Calculated properties

According to DFT-r2SCAN, the (211) surface of pyrochlore Y2Hf2O7 (space group Fd-3m, #227) (outermost layer a half layer of YHfO, subsurface O, from the bulk band edges) has an E_vac − E_CBM of 1.40 eV. According to r²SCAN+rVV10, the (10-1) surface of BaP2 (space group P2_1/c, #14) (outermost layer Ba, subsurface Ba and P, from the bulk band edges) has an ionization potential (IP) of 3.12 eV. At the DFT-r2SCAN level, Bi6ZnO7(PO4)2 (space group C2, #5) shows an energy above hull (E_hull) of 0.0 meV per atom, an atomization energy per atom of 4.43 eV atom⁻¹, a density of 7.82 g/cc and a ΔHf (incl. SOC) of -1.625 eV atom⁻¹. At the DFT-HSE06 level, oxygen at the nitrogen position (ON) in ordered CaGe0.5Si0.5N2 (space group I-4, #82) shows an ε(+1/-1) − Ev of 3.22 eV and an Ec − ε(+1/-1) of 1.79 eV. At the DFT-r2SCAN level, the (001) surface of MnCo4Ga5 (space group P4/mmm, #123) (outermost layer Mn, subsurface Ga) shows an electron work function of 3.63 eV. At the r²SCAN+rVV10 level, the (110) surface of C13H9MnNO5 (space group Imma, #74) (outermost layer H (out of C2H3), subsurface O, H, C (out of 3 C), 2 C (out of C2H3) and C, from the bulk band edges) shows an E_vac − E_CBM of 3.51 eV. At the r²SCAN+rVV10 with HSE06 band edges level, carbon at the antimony position (CSb) in chalcopyrite CdSiSb2 (in the growth that favours it most) shows a formation energy (EF = Eg/2) of 2.47 eV. According to r²SCAN+rVV10, a random solid solution of Cd0.375Mg0.625GeAs2 (space group I-42d, #122) has an atomic volume of 24.6 Å^3/atom. At the r²SCAN with HSE06 band edges level, tellurium at the arsenic position (TeAs) in MgAs2 (space group I4_122, #98) shows a number of unpaired electrons in the +1 charge state of 0.00 and a number of unpaired electrons in the 0 charge state of 1. At the r²SCAN with HSE06 band edges level, a gallium antisite on the arsenic site (GaAs) in GaAs (remark: further charges may be stable) shows a number of unpaired electrons in the 0 charge state of 0.00, a number of unpaired electrons in the -1 charge state of 1 and a number of unpaired electrons in the -2 charge state of 0.00. According to DFT-r2SCAN, the (210) surface of TiPtSi (space group Pnma, #62) (outermost layer Si, subsurface Ti) has an E_surf of 1.89 J/m^2. At the r²SCAN+rVV10 with HSE06 band edges level, lithium at the strontium position (LiSr) in Sr3Te2S (space group I4/mmm, #139) (site 2a at 0 0 0) (remark: further charges may be stable) shows a number of unpaired electrons in the 0 charge state of 1 and a number of unpaired electrons in the -1 charge state of 0.00. At the r²SCAN+rVV10 level, the (210) surface of clausthalite (PbSe) (outermost layer a half layer of PbSe, subsurface PbSe, from the bulk band edges) shows an ionization potential (IP) of 4.51 eV. At the DFT-r2SCAN level, a neutral vacancy on the yttrium sublattice (VY) in LaYRu2Ga2 (space group P-3m1, #164) (Y-rich) (remark: Another defect let the crystal relax to a form that is 5 meV per atom lower, so the crystal may be unstable, though in a metal so small a gain may come from the sampling of k-points) shows a formation energy of 2.29 eV. At the DFT-r2SCAN level, the (211) surface of ScNiB4 (space group Pbam, #55) (outermost layer ScNiB4, subsurface ScNiB4) shows an isotropic surface stress f (tensile positive) of 2.8 N/m. At the r²SCAN with HSE06 band edges level, a native lithium interstitial (Li_i) in Li3BO3 (space group P2_1/c, #14) (in the growth that favours it most) shows a formation energy (EF = Eg/2) of 0.12 eV.